formula; symmetry; method; volume per atom [Å³/atom]
VRu2Pd; P4/mmm, #123; DFT-r2SCAN; 14